* Al₂₀FeY₁₁O₄₈ (F222): harmonic phonons (r2SCAN, with PBEsol+U's Born charges) lowest optical phonon at Γ (negative if imaginary) by r2SCAN -100 cm⁻¹, highest phonon at Γ without the LO shift by r2SCAN 875 cm⁻¹, lowest phonon among the waves that double the cell (negative if imaginary) by r2SCAN -98 cm⁻¹, most imaginary phonon (negative, or 0 if there is none) by r2SCAN -100 cm⁻¹, top of the phonon spectrum by r2SCAN 875 cm⁻¹
* Ti₈C₃N₂ (R3̄m), (011̄2) surface: DFT-r2SCAN (remark: on the Ti2C side of (01−12), nearest to Ti) barrier to splitting adsorbed H2O in r2SCAN 0.03 eV, transition-state energy for splitting H2O in r2SCAN -0.901 eV
* BiLa₂Te (I4₁/amd), (001) surface: r2SCAN+rVV10 work function 3.06 eV
* CuPt-type GaInP₂: DFT-r2SCAN energy of formation -0.41 eV/atom
* SbAsSe₃ (Pnma): r2SCAN+D4 energy of formation -0.19 eV/atom
* RuNbP (Pnma), (013) surface: DFT-r2SCAN surface energy 2.32 J/m2
* ZnNi₂Ce₂ (Immm), (101) surface: DFT-r2SCAN surface energy 1.21 J/m2
* Hf₄BN₂ (R3̄m): DFT-r2SCAN mean surface energy of the equilibrium shape 2.21 J/m², share of the equilibrium shape on its main form of face 36 %, flatness of the equilibrium shape 1, elongation of the equilibrium shape 1, sphericity of the equilibrium shape 0.92, formation energy of a 5 nm particle -1.118 eV per atom
* Ag2SiTe2Se (Imm2), (010) surface: r2SCAN+rVV10 work function 4.80 eV
* Mg₅Sr (P6/mmm), (101̄0) surface: DFT-r2SCAN (remark: on the SrMg side of (10−10), next to Sr) barrier to splitting gaseous H2 in r2SCAN 0.279 eV, transition-state energy for splitting H2 in r2SCAN 0.28 eV
* Sc₁₁Bi₁₂LuO₄₈ (C2): r2SCANh net moment 0.00 μB/atom
* Pd7Se4 (P21212), (100) surface: r2SCAN+rVV10 surface energy 1.18 J/m2
* ZrNF (P2₁/c): DFT-r2SCAN shear modulus 66 GPa, Young's modulus 173 GPa
* Ru₇B₃ (P6₃mc), (0001) surface: DFT-PBEsol surface energy 2.97 J/m2
* Zn₈Co₄Sc (I4/mmm): DFT-r2SCAN bulk modulus 116 GPa
* K2SrNb2O7 (I4/mmm), face: (0 0 1): r2SCAN+rVV10, with faces that a learned potential relaxed and DFT didn't formation energy of a 5 nm particle, from slabs that a learned potential relaxed and DFT didn't -2.867 eV per atom
* Y5Ag2Bi (I4/mcm): r2SCAN+rVV10 calculated band gap 0.00 eV
* K4(CO3)2·3H2O (C2/c): DFT-HSE06 calculated least direct gap 6.13 eV
* Ni₇Si (Fm3̄m), (111) surface: DFT-PBEsol surface energy 2.20 J/m2
* MgCN2 (R-3m): HSE06 with spin-orbit coupling where it matters, over all directions mean electron mass 0.88 m_e
* Li₁₂Na₃CsSi₄O₁₆ (I4/m): DFT-r2SCAN shear modulus 43 GPa, Young's modulus 109 GPa
* Cu₄SrAs₂ (R3̄m), (112̄0) surface: DFT-PBEsol work function 3.91 eV
* Lu₃SeS₂ (P3̄m1): DFT-r2SCAN energy of formation -1.97 eV/atom
* AuSi₁₅B₈P₈ (C2), (001) surface: DFT-r2SCAN surface energy 1.36 J/m2
* epsilon-VO(PO4) (Cc), Mn on V's site: r2SCAN, against HSE06's band edges defect's donor level, below the conduction-band bottom 2.52 eV, defect's acceptor level, above the valence-band top 2.18 eV, defect's deepest level, from the nearer band edge 1.12 eV
* Zn₄Cd₁₁MgS₁₆ (I4̄2m): r2SCANh calculated band gap 2.47 eV
* W₇Zr₂₄MnN₄₈ (Cm): DFT-r2SCAN (remark: the magnetic order is undecided) largest atomic moment 0.84 μB, magnetisation 0.01 T
* TiMnBa₂O₆ (R3̄m): DFT-r2SCAN volume 13.0 Å³/atom
* Co₂Sr₃O₆ (R3̄c), (101̄4) surface: DFT-r2SCAN surface energy 1.11 J/m2
* Al₃Pd₂Ho (P6/mmm): DFT-r2SCAN (remark: 4f moments left out) net moment 0.00 μB/atom
* MoSc₂O₆ (P4₂/mnm), (110) surface: r2SCAN+U adsorption energy of H on an anion -0.96 eV
* TaNiAs (Pnma): DFT-PBEsol net moment 0.00 μB/atom